Computed values

ordered BaCaCdAs₀.₅P₀.₅Bi (Cm) / DFT-r2SCAN / electron band mass: 0.14 m_e
ordered FeSi₁.₇₅Ge₀.₂₅ (Imm2) / optPBE-vdW (remark: doubtful: the gap is so narrow that the bands may be inverted) / electron band mass: 1.10 m_e
Th₂S₂SeH₂ (R3̄m) / HSEsol / electron band mass: 0.61 m_e
Bi₂S₂Se (Immm) / DFT (LDA) / electron band mass: 0.15 m_e
Sr₄Ag₄TeS₃Br₄ (I4mm) / BEEF-vdW / electron band mass: 0.25 m_e
YSiGeTaO8 (I-4m2) / DFT (LDA) / electron band mass: 1.63 m_e
BaIn₂Po₄ (I422) / DFT-r2SCAN / electron band mass: 0.21 m_e
MoPt₂SeS₄Te (P1) / r²SCAN+rVV10 (remark: doubtful: the gap is so narrow that the bands may be inverted) / electron band mass: 0.29 m_e
SnSi3O8 (P-4m2) / DFT-r2SCAN / electron band mass: 0.75 m_e
RbZnAuTe₂ (Cmme) / DFT-r2SCAN (remark: doubtful) / electron band mass: 0.37 m_e
CrPO₅ (P4/n) / rVV10 / electron band mass: 2.37 m_e
HfTiSnS6 (Cm), sheet, 2 layers / r²SCAN+D3(BJ) / electron band mass: 0.58 m_e
SbSeCl (R3̄m), two-dimensional crystal, thickness 1 layer / TASK / electron band mass: 0.23 m_e
CdBe2HgTe4 (I-4) / DFT-HSE06 (remark: doubtful) / electron band mass: 0.19 m_e
TlNbOBr₄ (C2) / optB88-vdW / electron band mass: 0.89 m_e
Ba₄SO₃ (P4̄3m) / AM05 / electron band mass: 0.41 m_e
ordered CdSiAs₀.₅P₁.₅ (C2) / DFT (LDA) / electron band mass: 0.30 m_e
Ga2TeSe (Pnma) / HSE06+D3 (remark: doubtful: the k-mesh, or the interpolation on it, may be too coarse) / electron band mass: 0.25 m_e
SrZnO₂ (strontium zincate) (Cmcm) / mBJ / electron band mass: 0.42 m_e
Be2Si2AsP3 (Pm) / rSCAN (remark: doubtful: the gap is so narrow that the bands may be inverted) / electron band mass: 0.35 m_e
LaH₂I (R3̄m) / r²SCAN+D3(BJ) / electron band mass: 1.92 m_e
Ta₃V₃N₁₀ (Amm2) / DFT-r2SCAN (remark: doubtful) / electron band mass: 0.86 m_e
2H-stannic sulfide, two-dimensional crystal, 3 monolayers / PBEsol+D3(BJ) / electron band mass: 0.37 m_e
CaMgSi₂P₄ (I4̄) / DFT-PBEsol (remark: doubtful) / electron band mass: 0.29 m_e
Sr₂HfS₄ (Pbam) / rev-vdW-DF2 / electron band mass: 0.56 m_e
ordered LiAlSe₀.₅Te₁.₅ (C2) / DFT-HSE06 / electron band mass: 0.35 m_e
Sn4GeS4Se6 (Cm), sheet, 2 layers / r²SCAN+D3(BJ) / electron band mass: 0.37 m_e
BiAs₃Se₆ (P2₁/m) / DFT-HSE06 / electron band mass: 0.17 m_e
Cs2TaVCl12 (P2/m) / vdW-DF-C09 (remark: doubtful: it relaxed to a cell whose proportions differ from the given one's by over 8%) / electron band mass: 1.43 m_e
WMo₂S₃Te₃ (Cm) / HSE06+D3(BJ) (remark: doubtful) / electron band mass: 0.51 m_e
Zn4Se3Te (I-42m) / PBEsol+D3(BJ)+U / electron band mass: 0.11 m_e
ordered Cd₀.₅Zn₀.₅S₀.₇₅Se₀.₂₅ (R3m) / DFT-PBEsol / electron band mass: 0.12 m_e